We ran mBJ on anatase-type SnO2 (I41/amd) and found that its theoretical minimum direct band gap is 3.516 eV. When SnO2 (P42/mnm) is measured, the band gap is 3.5 eV (approximate).
We ran GW (G₀W₀@LDA) on sphalerite ZnTe and found that its theoretical minimum direct band gap is 1.953 eV. When ZnTe (F-43m) is measured, the band gap is 2.2 eV (sphalerite).
We ran HSE06@PBE on NaH (Fm-3m) (+1.2% uniaxial strain along [001]) and found that its theoretical minimum direct band gap is 5.796 eV.
We ran HSE06@PBE on zincblende GaN ((001)-plane biaxial strain: +2%) and found that its theoretical minimum direct band gap is 2.759 eV. Experimentally, unstrained GaN (zincblende, F-43m) has a band gap of 3.3 eV (0 K).